DFT results

formula & symmetry & method & bulk modulus [GPa] \\
\hline
Ta$_4$NbC$_5$ & C2/m, monoclinic & GGA-PBE & 319 \\